Computed values

At the r2SCAN meta-GGA level, ordered GeS0.5Se0.5 (P4/mmm, #123) shows a calculated density of 5.071 g/cm^3, an average nearest-neighbor distance ⟨dNN⟩ of 2.758 Å, a length of lattice vector a of 3.901 Å, a cell length c of 5.515 Å and a mean bond length between the Ge site and its 6 nearest neighbours of 2.758 Å.

According to DFT (PBEsol), L10 NiFe (P4/mmm) (-1.5% biaxial strain in the (100) plane) has a density of states N(E) averaged over approximately EF ± 0.2 eV of 0.640 states/eV per atom, an average electron speed at the Fermi level of 4.514 10⁵ m/s, a spin polarization near the Fermi level of -27.79 %, a largest on-site spin moment of 2.497 μ_B, an E_strained − E_unstrained of 7.798 meV atom⁻¹ and an average in-plane stress (tensile positive) of -7.464 GPa. As measured, unstrained Fe0.5Ni0.5 (alloy, Fm-3m) has an ordered moment of 2.54 μB (single crystal, for Fe, 300 K, disordered, neutron scattering).